Simulation summary

DFT-HSE06 gives orthorhombic Ga₂SeTe₂ (Imm2) (under uniaxial strain of +2.25% in the [100] direction, other dimensions fixed) (remark: doubtful) an orientationally averaged effective hole mass (harmonic average) of 0.460 m₀.
r²SCAN+D3(BJ) predicts that orpiment (diarsenic trisulfide) has an orientationally averaged effective hole mass (harmonic average) of 1.135 m₀.